Simulation summary

Compound; System; Theory; Quadrupole coupling constant e²qQ/h of ⁷⁵As [MHz]; Integrated spin magnetization in the atom's Voronoi volume [electrons]
GaAs; gallium-site manganese (Mn_Ga), charge -1, spin 5/2, about Td symmetry, nucleus: As with 4 Ga at 2.44 to 2.45 Å, 6.2 Å from the atom with the most spin, mean of 12 alike; r²SCAN on HSE06 geometries; -9.83; 0.008